Computed values

At the r2SCAN+rVV10 level, molybdenum tetraboride (MoB<sub>4</sub>) (R-3m) shows a bulk modulus of 289 GPa.

According to r2SCAN+U+rVV10, Co<sub>7</sub>Na<sub>3</sub>O<sub>14</sub> (Cm) has a bulk modulus of 93 GPa.

According to DFT-r2SCAN, LiGdAg7Hg16Ga7S32 (P-42m) has a bulk modulus of 57 GPa.

At the DFT-r2SCAN level, CoScC<sub>2</sub> (Amm2) shows a bulk modulus of 194 GPa.

At the DFT-r2SCAN level, Be<sub>27</sub>S<sub>26</sub> (F-43m) shows a bulk modulus of 92 GPa.

At the DFT-r2SCAN level, Li7Au2 (P-3m1) shows a bulk modulus of 33 GPa.

According to DFT-r2SCAN, AgVMoO5(TeO3) (P21/c, #14) has a bulk modulus of 24 GPa.

According to DFT-r2SCAN, half-Heusler AlLiGe has a bulk modulus of 62 GPa.

At the DFT-r2SCAN level, Ce7SnO16 (Fm-3m) shows a bulk modulus of 191 GPa.

According to DFT-r2SCAN, Y<sub>2</sub>CaO<sub>4</sub> (Pnma) has a bulk modulus of 104 GPa.

At the r2SCAN+rVV10 level, Ga<sub>4</sub>NiFe (P4/mmm) shows a bulk modulus of 117 GPa.

At the DFT-r2SCAN level, Ga2GeO5 (Pnnm) shows a bulk modulus of 132 GPa.